DFT results

WSSe, ultrathin sheet; HSE06@PBE; calculated bandgap energy: 2.22 eV
La2YAlO6 in No. 6; PBE; formation energy: -3.26 eV per atom
In2Ga3AlN6 in Cm, +1.5% biaxial strain in the (100) plane; PBEsol; volume per atom: 12.8 Å³/atom
ordered Sc0.5In0.5N in No. 156, +3.6% equibiaxial strain in (0001); PBE; volume per atom: 15.5 Å³/atom
PdReSe2Te2 in Pm; r²SCAN+rVV10; ρ_calc: 8.573 g/cm^3; average nearest-neighbor distance: 2.552 Å; cell length a: 5.679 Å; unit cell dimension b: 3.501 Å; c-axis lattice parameter: 6.905 Å; β angle of the conventional unit cell: 95.35 deg
Al2NP in No. 115, +1.6% equibiaxial strain in (110); PBE (remark: doubtful); average DOS within approximately ±0.2 eV of the Fermi level: 0.087 states/eV per atom
ScTaC2 in No. 166; PBEsol; volume per atom: 11.4 Å³/atom
LiPbSi in No. 194, in the unit cell of LiPbGe; LDA; softest optical mode frequency at q = 0 (negative if unstable): 38.85 cm⁻¹